Computed values

- tetragonal MoSi<sub>2</sub> (space group I4/mmm, tetragonal), C11b structure, uniaxial compression along [110], all other stress components relaxed: r2SCAN meta-GGA true compressive stress at 0.8% compression 3.71 GPa, true compressive stress at 2% compression 9.59 GPa, true compressive stress at 4% compression 20.3 GPa, true compressive stress at 6% compression 32.1 GPa, true compressive stress at 8% compression 44.7 GPa, true compressive stress at 10% compression 57.9 GPa
- SiC (space group P63mc), 4H polytype, in compression along [2-1-10], other stresses relaxed: r2SCAN meta-GGA true compressive stress at 12% compression 83.1 GPa, true compressive stress at 14% compression 102.7 GPa, true compressive stress at 16% compression 124.4 GPa
- cubic TiN (space group Fm-3m, cubic), under [111] uniaxial compressive stress: GGA-PBEsol true compressive stress at 0.8% compression 3.56 GPa, true compressive stress at 2% compression 8.90 GPa, true compressive stress at 4% compression 17.7 GPa, true compressive stress at 6% compression 26.2 GPa, true compressive stress at 8% compression 35.0 GPa, true compressive stress at 10% compression 44.2 GPa
- cubic GaAs (space group F-43m, cubic), under [100] uniaxial compressive stress: r2SCAN meta-GGA true compressive stress at 24% compression 9.56 GPa, true compressive stress at 26% compression 9.45 GPa, true compressive stress at 28% compression 9.24 GPa
- rhombohedral LiTaO<sub>3</sub> (space group R3c, rhombohedral), LiNbO<sub>3</sub>-type, uniaxial compression along [2-1-10], other stress components relaxed: RPBE true compressive stress at 12% compression 19.3 GPa, true compressive stress at 13% compression 19.1 GPa, true compressive stress at 14% compression 14.3 GPa
- Si3N4 (space group P63/m), β-Si3N4-type structure, in compression along [10-10], other stresses relaxed: r2SCAN meta-GGA true compressive stress at 0.8% compression 2.74 GPa, true compressive stress at 2% compression 6.71 GPa, true compressive stress at 4% compression 13.1 GPa, true compressive stress at 6% compression 18.9 GPa, true compressive stress at 8% compression 24.2 GPa, true compressive stress at 10% compression 28.8 GPa
- C (space group Fd-3m), in compression along [100], other stresses relaxed: GGA-PBEsol true compressive stress at 24% compression 205.1 GPa, true compressive stress at 26% compression 208.3 GPa, true compressive stress at 28% compression 208.3 GPa, true compressive stress at 30% compression 203.7 GPa
- cubic InP (space group F-43m, cubic), under [100] uniaxial compressive stress: RPBE true compressive stress at 12% compression 4.84 GPa, true compressive stress at 14% compression 5.30 GPa, true compressive stress at 16% compression 5.71 GPa, true compressive stress at 18% compression 6.05 GPa, true compressive stress at 20% compression 6.33 GPa, true compressive stress at 22% compression 6.53 GPa
- hexagonal TaN (space group P-6m2, hexagonal), WC-type, uniaxial compression along [2-1-10], other stress components relaxed: r2SCAN meta-GGA true compressive stress at 12% compression 111.9 GPa, true compressive stress at 14% compression 139.4 GPa, true compressive stress at 16% compression 169.2 GPa, true compressive stress at 18% compression 203.3 GPa, true compressive stress at 20% compression 239.6 GPa
- hexagonal Ru (space group P6<sub>3</sub>/mmc, hexagonal), under [10-10] uniaxial compressive stress: r2SCAN meta-GGA true compressive stress at 0.8% compression 4.18 GPa, true compressive stress at 2% compression 10.9 GPa, true compressive stress at 4% compression 23.2 GPa, true compressive stress at 6% compression 36.5 GPa, true compressive stress at 8% compression 49.9 GPa, true compressive stress at 10% compression 61.5 GPa
- cubic CoSi<sub>2</sub> (space group Fm-3m, cubic), C1 fluorite lattice, compression ∥ [110], all other σ<sub>ij</sub> = 0: GGA-PBEsol (remark: past the first instability in r2SCAN) true compressive stress at 6% compression 7.87 GPa, true compressive stress at 8% compression 9.35 GPa, true compressive stress at 10% compression 10.3 GPa, true compressive stress at 12% compression 11.4 GPa, true compressive stress at 13% compression 11.8 GPa, true compressive stress at 14% compression 13.0 GPa
- Mo (space group Im-3m), in compression along [111], other stresses relaxed: RPBE true compressive stress at 0.8% compression 2.10 GPa, true compressive stress at 2% compression 5.64 GPa, true compressive stress at 4% compression 12.4 GPa, true compressive stress at 6% compression 20.4 GPa, true compressive stress at 8% compression 29.9 GPa, true compressive stress at 10% compression 41.5 GPa
- WSi2 (space group I4/mmm), C11b structure, in compression along [110], other stresses relaxed: RPBE true compressive stress at 0.8% compression 3.60 GPa, true compressive stress at 2% compression 9.32 GPa, true compressive stress at 4% compression 19.7 GPa, true compressive stress at 6% compression 31.1 GPa, true compressive stress at 8% compression 43.3 GPa, true compressive stress at 10% compression 56.1 GPa
- AlN (space group P63mc), wurtzite structure, in compression along [0001], other stresses relaxed: r2SCAN meta-GGA true compressive stress at 0.8% compression 2.74 GPa, true compressive stress at 2% compression 6.61 GPa, true compressive stress at 4% compression 12.3 GPa, true compressive stress at 6% compression 16.4 GPa, true compressive stress at 8% compression 18.2 GPa, true compressive stress at 8.6% compression 18.2 GPa
- cubic Al (space group Fm-3m, cubic), under [111] uniaxial compressive stress: r2SCAN meta-GGA true compressive stress at 12% compression 18.0 GPa
- cubic Ge (space group Fd-3m, cubic), under [100] uniaxial compressive stress: r2SCAN meta-GGA true compressive stress at 0.8% compression 0.81 GPa, true compressive stress at 2% compression 2.01 GPa, true compressive stress at 4% compression 3.93 GPa, true compressive stress at 6% compression 5.68 GPa, true compressive stress at 8% compression 7.14 GPa, true compressive stress at 10% compression 8.28 GPa
- cubic RuAl (space group Pm-3m, cubic), under [100] uniaxial compressive stress: RPBE (remark: past the first instability in r2SCAN) true compressive stress at 18% compression 70.8 GPa, true compressive stress at 19% compression 71.4 GPa, true compressive stress at 20% compression 71.9 GPa, true compressive stress at 22% compression 80.3 GPa, true compressive stress at 24% compression 92.9 GPa, true compressive stress at 26% compression 110.4 GPa
- W (space group Im-3m), in compression along [100], other stresses relaxed: RPBE true compressive stress at 0.8% compression 3.33 GPa, true compressive stress at 2% compression 8.46 GPa, true compressive stress at 4% compression 17.5 GPa, true compressive stress at 6% compression 27.0 GPa, true compressive stress at 8% compression 36.7 GPa, true compressive stress at 10% compression 43.9 GPa
- cubic Cu (space group Fm-3m, cubic), under [111] uniaxial compressive stress: GGA-PBEsol true compressive stress at 0.8% compression 1.92 GPa, true compressive stress at 2% compression 4.85 GPa, true compressive stress at 4% compression 9.91 GPa, true compressive stress at 6% compression 15.0 GPa, true compressive stress at 8% compression 19.7 GPa, true compressive stress at 10% compression 23.9 GPa
- monoclinic HfO<sub>2</sub> (space group P2<sub>1</sub>/c, monoclinic), baddeleyite form with β = 100° and a < b < c, compressive strain applied along [100], remaining strain components free to relax: r2SCAN meta-GGA true compressive stress at 0.8% compression 1.92 GPa, true compressive stress at 2% compression 4.67 GPa, true compressive stress at 4% compression 8.87 GPa, true compressive stress at 6% compression 12.4 GPa, true compressive stress at 8% compression 15.4 GPa, true compressive stress at 10% compression 17.0 GPa
- cubic Ir (space group Fm-3m, cubic), under [111] uniaxial compressive stress: RPBE (remark: past the first instability in r2SCAN) true compressive stress at 10% compression 74.0 GPa, true compressive stress at 12% compression 86.8 GPa, true compressive stress at 14% compression 93.7 GPa, true compressive stress at 14.6% compression 94.1 GPa, true compressive stress at 16% compression 92.2 GPa, true compressive stress at 18% compression 34.4 GPa
- rhombohedral LiNbO<sub>3</sub> (space group R3c, rhombohedral), LiNbO<sub>3</sub>-type, uniaxial compression along [2-1-10], other stress components relaxed: RPBE true compressive stress at 10.4% compression 13.0 GPa, true compressive stress at 11% compression 12.9 GPa, true compressive stress at 11.5% compression 12.9 GPa, true compressive stress at 12% compression 12.2 GPa
- rhombohedral Al<sub>2</sub>O<sub>3</sub> (space group R-3c, rhombohedral), corundum-type, under uniaxial compressive stress along [2-1-10]: RPBE true compressive stress at 0.8% compression 2.97 GPa, true compressive stress at 2% compression 7.46 GPa, true compressive stress at 4% compression 14.9 GPa, true compressive stress at 6% compression 22.2 GPa, true compressive stress at 8% compression 28.9 GPa, true compressive stress at 10% compression 34.2 GPa
- cubic Ta (space group Im-3m, cubic), under [110] uniaxial compressive stress: GGA-PBEsol true compressive stress at 11.2% compression 14.3 GPa, true compressive stress at 12% compression 14.2 GPa, true compressive stress at 12.5% compression 13.8 GPa, true compressive stress at 13% compression 13.3 GPa, true compressive stress at 14% compression 11.2 GPa
- Rh (space group Fm-3m), in compression along [111], other stresses relaxed: r2SCAN meta-GGA (remark: run without spin, though a magnetic state lies lower at the highest stress; past the first instability in r2SCAN) true compressive stress at 12% compression 68.6 GPa, true compressive stress at 14% compression 75.7 GPa, true compressive stress at 15% compression 76.1 GPa, true compressive stress at 15.5% compression 75.9 GPa, true compressive stress at 16% compression 75.1 GPa, true compressive stress at 16.5% compression 73.4 GPa
- NiAl (space group Pm-3m), in compression along [111], other stresses relaxed: GGA-PBEsol (remark: past the first instability in r2SCAN) true compressive stress at 24% compression 231.4 GPa, true compressive stress at 26% compression 273.8 GPa, true compressive stress at 28% compression 322.4 GPa, true compressive stress at 30% compression 380.6 GPa
- monoclinic Ga<sub>2</sub>O<sub>3</sub> (space group C2/m, monoclinic), β-gallia structure, lattice parameters b < c < a, monoclinic angle 104°, compressed in the [010] direction with transverse and shear stresses relaxed: GGA-PBEsol (remark: past the first instability in r2SCAN) true compressive stress at 24% compression 129.0 GPa, true compressive stress at 26% compression 152.4 GPa, true compressive stress at 28% compression 176.9 GPa, true compressive stress at 30% compression 198.5 GPa
- hexagonal GaN (space group P6<sub>3</sub>mc, hexagonal), B4 structure, compression ∥ [2-1-10], uniaxial stress state: RPBE true compressive stress at 12% compression 40.9 GPa, true compressive stress at 14% compression 50.6 GPa
- cubic Si (space group Fd-3m, cubic), under [110] uniaxial compressive stress: GGA-PBEsol true compressive stress at 12% compression 18.3 GPa, true compressive stress at 13% compression 18.6 GPa, true compressive stress at 14% compression 18.3 GPa, true compressive stress at 14.5% compression 17.9 GPa, true compressive stress at 15% compression 17.4 GPa, true compressive stress at 16% compression 15.9 GPa
- NiSi (space group Pnma), MnP-type structure, axes b < a < c, in compression along [010], other stresses relaxed: GGA-PBEsol (remark: not well converged with the k-mesh, so an early peak may not be real) true compressive stress at 0.8% compression 0.67 GPa, true compressive stress at 2% compression 1.49 GPa, true compressive stress at 3% compression 2.10 GPa, true compressive stress at 4% compression 2.73 GPa, true compressive stress at 4.5% compression 2.81 GPa, true compressive stress at 4.8% compression 2.73 GPa